According to B3LYP-D4/C-PCM, the first transition state in the aqueous cleavage of the Sn-O bond of Sn(OH)3-OSi(OH)3 (a cluster model of a silicate of Sn) by HF2⁻ (3 further explicit waters, etchant at 1 mol/L, a path on which the metal first binds the new group; at this point: Sn-F forms) has a Sn-O distance (bond to the leaving group) of 1.976 Å, a magnitude of the imaginary frequency of 76 cm-1, a Sn-F distance (forming bond) of 2.982 Å and an angle between the forming bond and the bond to the leaving group of 77 degrees.
At the B3LYP-D4/C-PCM level, the first transition state for Sn–O bond cleavage in Sn(OH)₃-OSn(OH)₃ (SnO₂ cluster model) by H₂SO₄ in water (3 further explicit waters, etchant at 1 mol/L, its parts already together, a path on which the metal first binds the new group; at this point: Sn-O forms) shows a Sn-O distance (bond to the leaving group) of 2.114 Å, a magnitude of the imaginary frequency of 48 cm-1, a Sn-O distance (forming bond) of 3.160 Å and an angle between the forming bond and the bond to the leaving group of 80 degrees.
According to ωB97X-D3(BJ), gaseous Sn(OtBu)⁻ (triplet, anion of: (tert-butoxo)tin) has a Sn-O distance of 2.092 Å.
At the PBE0-D3(BJ) level, gaseous Sn(dmae)2 (dmae: 2-dimethylaminoethoxo) shows a Sn-O distance (centre to ligand) of 2.059 Å, a Sn-N distance (centre to ligand) of 2.500 Å, an intrinsic atomic orbital charge on the central Sn of 0.79 e and a Bader charge on the central Sn of 1.29 e.